compound & space group & system & functional & result \\
\hline
Cu2GeSSe2 & Cmc21 & - & LDA & V/N 19.5 Å^3/atom \\
Sn₃Ge₃C₄ & R3m, rhombohedral & - & r2SCAN & mass density 5.988 g/cm^3; mean nearest-neighbor separation 2.070 Å; lattice parameter along the a axis 3.126 Å; unit-cell parameter c 61.16 Å; average of the 4 shortest interatomic distances from the C site 1.966 Å \\
AlBNP & P3m1, trigonal & under uniaxial strain of -3% in the [11̄00] direction, other dimensions fixed & DD-PBE0 & calculated energy gap 1.70 eV \\
La2InGaO6 & R-3 & - & r2SCAN & ΔH_f -2.85 eV/atom \\